First-principles data

| Formula | Symmetry | Case | expt. | Theory | Remark | Result |
|---|---|---|---|---|---|---|
| MgAuAg3 | C2/c | Cu_Mg, 1-in-6 replacement | - | PET-MAD-S 1.6 (machine-learned potential) | - | substitution energy 1.18 eV |
| InGaTe3(010) | Cc | 19.2-Å-thick slab | - | HSE06 | - | surface energy 0.25 J/m² |
| BaUO4 | Pbcm | Pb substituting for Ba, 1 in 4 | - | HSE06 | - | lattice constant a 5.765 Å; lattice constant b 8.097 Å; lattice constant c 8.246 Å; mean distance from the doped site to its 9 nearest neighbours 2.862 Å; change in volume per atom -0.493 % |
| ZrTaIr2Si2 | P21/m | Ge_Si (9-fold site), 1-in-8 replacement | - | r2SCAN+D3(BJ)-ATM+SOC | doubtful: it includes the strain energy of another functional's geometry | substitution energy 0.95 eV |
| La2Zn4InGa3 | P-4m2 | neutral N_i, 30-atom supercell | - | HSE06 | - | density of states within about 0.4 eV of the Fermi level 0.248 states/eV per atom |
| CoAg7 | Fmmm | - | - | HSE06 | - | density of states within about 0.4 eV of the Fermi level 0.238 states/eV per atom; spin polarisation near the Fermi level -4.26 %; largest spin moment on one atom 2.053 μB |
| Ti4C2SbP | P-6m2 | (11-20) surface, 4.8 Å film | - | HSE06 | doubtful: it includes the strain energy of another functional's geometry | surface energy 2.13 J/m² |
| ScRu2Ga2 | P4/mbm | Sn_Ga, 1-in-12 replacement | - | r2SCAN | - | density of states within about 0.4 eV of the Fermi level 0.403 states/eV per atom |
| strontium cobalt tungstate (Sr2CoWO6) | I4/m | (100) facet, 5.5-Å-thick slab | - | r2SCAN | not the ground state | surface energy 0.91 J/m² |
| In3B2PAs4(010) | Imm2 | 7.6-Å-thick slab | - | HSE06 | doubtful: it includes the strain energy of another functional's geometry | surface energy 0.49 J/m² |
| CuNiZn2Si | P2/m | - | - | MACE-MPA-0 (machine-learned potential) | - | shear modulus (Hill average) 51.69 GPa; Young's modulus (Hill average) 135.6 GPa; highest zone-centre vibration of the computed cell 348.8 cm⁻¹; Poisson's ratio (Hill average) 0.312; longitudinal speed of sound in a polycrystal 5.296 km/s; transverse speed of sound in a polycrystal 2.769 km/s |
| Sc8InS4 | I4/m | neutral Sc vacancy (site 1 of 2), 26-atom cell, from the pure elements | - | HSE06 | doubtful: it includes the strain energy of another functional's geometry | formation energy 2.01 eV |
| β-NaFeO2-type magnesium tin nitride(100) | - | 14.8-Å-thick slab | - | r2SCAN | - | surface energy 1.78 J/m² |
| ordered Sn0.4Ge0.6 | C2/c | - | - | r2SCAN | - | density of states within about 0.4 eV of the Fermi level 0.078 states/eV per atom |
| RhCuAl2 | Fm-3m | neutral Vac_Rh, 32-atom supercell, referenced to the pure elements | - | HSE06 | doubtful: it includes the strain energy of another functional's geometry | formation energy 2.60 eV |
| BaCrS3 | P63/mmc | - | - | PBEsol | - | volume 20.6 Å³ per atom |
| ZrMnGe2 | P4/nmm | Mo_Mn, 1-in-8 replacement | - | r2SCAN | doubtful | lattice constant a 3.799 Å; lattice constant c 9.599 Å; mean distance from the doped site to its 8 nearest neighbours 2.628 Å |
| Ti3Ni4 | R-3 | Na_Ni (14-fold site), 1-in-16 replacement | - | r2SCAN | - | density of states within about 0.4 eV of the Fermi level 0.867 states/eV per atom |
| Li2TaNbO6 | Pmm2 | P_O (next to 1 Nb), 1-in-18 replacement | - | HSE06 | doubtful: it includes the strain energy of another functional's geometry | substitution energy 6.64 eV |
| LaCu10In | Pmmm | neutral Vac_Cu (site 1 of 5), 24-atom supercell, referenced to the pure elements | - | r2SCAN | - | formation energy 0.69 eV |
| Ta2PdS6 | C2/m | In substituting for Pd, 1 in 5 | - | LDA | doubtful: it includes the strain energy of another functional's geometry | substitution energy 0.59 eV |
| Ag2SiTe3 | Cmc21 | - | - | HSE12s | - | calculated band gap 1.37 eV |
| TaAlSi | - | (0001)-oriented film, thickness t ≈ 11 Å | - | r2SCAN | - | density of states within about 0.2 eV of the Fermi level 0.454 states/eV per atom |
| Ga3Al5P5Sb3 | Pmm2 | - | - | PBEsol+D3(BJ) | - | calculated widest gap near the Fermi level 0.556 eV; calculated gap between filled and empty levels 0.556 eV |
| CaLaPt4In2(11-20) | P-6m2 | 4.6-Å-thick slab | - | HISS | doubtful: it includes the strain energy of another functional's geometry | surface energy 1.07 J/m² |
| CsK2Au2(100) | Cmc21 | 7.7-Å-thick slab | - | HSE12s | doubtful: it includes the strain energy of another functional's geometry | surface energy 0.14 J/m² |
| La2MoO6 | I41/acd | S_O (4-fold site), 1-in-24 replacement | - | LDA | doubtful: it includes the strain energy of another functional's geometry | substitution energy 4.72 eV |
| geikielite (magnesium titanate) | R-3 | As_Ti, 1-in-8 replacement | undoped MgTiO3 (geikielite, R-3): band gap = 3.7 eV | HSE06 | - | calculated widest gap near the Fermi level 3.036 eV; calculated gap between filled and empty levels 1.282 eV; net spin moment of the cell 1 μB; largest spin moment on one atom 0.273 μB |
| SnGe5 | P63mc | P_Ge (site 4 of 5), 1-in-40 replacement | - | MACE-MPA-0 (machine-learned potential) | - | substitution energy 0.16 eV |
| Ga3AlP3Sb | R3m | - | - | r2SCAN+D4 | doubtful: the gap is so narrow that the bands may be crossed or inverted | calculated band gap 0.12 eV |
| GeBi2Se4 | R-3m | +0.8% biaxial strain in the (0001) plane, indexed on the ordered cell | - | PBEsol | - | lattice constant a 3.890 Å; lattice constant c 39.63 Å |
| BaAg2InSe4(100) | I-42m | 7.2-Å-thick slab | - | HSE06 | doubtful: it includes the strain energy of another functional's geometry | surface energy 0.33 J/m² |